At the PBEsol level, ScAlN2 (P-4m2, No. 115) (at 3 GPa) shows a change in cell volume of -1.697 %.
At the HSE06 level, MgTi2B6 (P6/mmm, No. 191) shows a second-order elastic constant C33 of 442.1 GPa, a second-order elastic constant C44 of 202.6 GPa, an isotropic Poisson ratio (VRH) of 0.123, a longitudinal sound velocity vl (polycrystalline) of 11.71 km/s, an aggregate shear-wave velocity VS of 7.673 km/s and an elastic Debye temperature θD of 1218 K.
At the PET-OMAD-S (machine-learned potential) level, Y6InBiO2 (Fm-3m, No. 225) (-0.5% uniaxial strain along [110]) (remark: without LO-TO splitting) shows a maximum zone-center phonon frequency (no LO-TO splitting) of 423 1/cm.
According to PBEsol, Cd2SeTe (R3m, No. 160) (-2% uniaxial strain along [0001]) has a calculated E_gap of 0.20 eV.
According to evGW@r2SCAN, wurtzite-derived Mg2SbN3 has a calculated E_gap of 3.32 eV.
According to MS2, IrB2 (Pmmn, No. 59) has a calculated E_gap of 0.00 eV.
According to r2SCAN+D3(BJ)-ATM, anti-CdI2-type Ti2O (P-3m1) (+2% uniaxial strain along [1-100]) has a cell volume per atom of 12.1 Å^3/atom.
At the PBEsol level, Li2SiS3 (Cmc21, No. 36) (at 2 GPa) shows a calculated E_gap of 2.93 eV.